{"compound": "(10-10) hexagonal LaIrSn surface", "space_group": "No. 189", "system": "12.9 Å film", "method": "HSE06", "density of states within about 0.2 eV of the Fermi energy [states/eV per atom]": 0.597}
{"compound": "trigonal Sn4Ge11Si", "space_group": "No. 156", "method": "r2SCAN", "density of states within about 0.4 eV of the Fermi energy [states/eV per atom]": 0.126}
{"compound": "RuPtP", "system": "(110)-oriented film, about 8 Å thick, with Ni for the outermost Pt", "method": "PBEsol", "calculated E_gap [eV]": 0.00}
{"compound": "(001) monoclinic Li4SeO5 surface", "space_group": "No. 15", "system": "3.9 Å film", "method": "PBEsol", "E_vac − E_CBM [eV]": 2.62}
{"compound": "tetragonal InGaAl2N4", "space_group": "No. 121", "system": "neutral vacancy on the indium sublattice (V(In)), 40-atom cell", "method": "HSE06", "mean outward relaxation of the nearest neighbours around the defect [Å]": 0.088, "largest displacement magnitude among host-lattice atoms [Å]": 0.088}
{"compound": "RbKNaSb", "space_group": "P-3m1", "method": "PBEsol", "directionally averaged hole effective mass (harmonic mean) [mₑ]": 0.687, "Voigt–Reuss–Hill shear modulus [GPa]": 9.24, "Hill-averaged Young's modulus [GPa]": 22.79, "C11 [GPa]": 30.14, "C12 [GPa]": 9.20}
{"compound": "orthorhombic In5Ga3", "space_group": "No. 69", "method": "PBEsol", "incompressibility [GPa]": 49}
{"compound": "Cu2GeSSe2", "space_group": "Cmc21", "system": "(100) surface, 11.5 Å film", "method": "vdW-DF2", "remark": "doubtful: it includes the strain energy of another functional's geometry", "γ_surf [J/m^2]": 0.22}
{"compound": "orthorhombic La2AlSi", "space_group": "No. 26", "method": "PET-OMAD-S (machine-learned potential)", "heat of formation [eV per atom]": -0.58}
{"compound": "orthorhombic BaBi2O6", "space_group": "No. 70", "method": "optPBE-vdW", "directionally averaged hole effective mass (harmonic mean) [mₑ]": 2.012}
{"compound": "rhombohedral FrNa2Li3P2", "space_group": "No. 166", "method": "BEEF-vdW", "remark": "doubtful: it includes the strain energy of another functional's geometry", "heat of formation [eV per atom]": -0.40}
{"compound": "monoclinic LiZnCl3", "space_group": "No. 12", "method": "HSE06+D3", "atomic volume [Å³/atom]": 23.1}